When a surface Ru atom (bonded to H and 9 Ru; 1.2 Å below the adsorbate-free surface's top heavy atom; one of 2 alike) beside intact adsorbed ZrCp(NMe2)3 on Ru(0001) with one hcp-bound O atom per four top-layer Ru atoms (2×2 periodicity) (coverage 0.99 × 10¹⁴ cm⁻²) is calculated with r2SCAN on r2SCAN+rVV10 geometries, the Bader atomic charge q(Ru) in the electronic ground state is 0.01 e and the q_Bader(Ru) with the core hole (hole charge included) is -0.27 e.